| compound | system | method | remark | change in work function on coating [eV] |
|---|---|---|---|---|
| bare Ni(111) | ordered monolayer of the alcohol C4H10O (R-OH → RO* + ½ H2, R = butyl), 5.5 molecules per nm², 2 per cell | BEEF-vdW on rev-vdW-DF2 geometries | this kind of calculation missed its lab check; such changes were mostly too negative | -2.04 |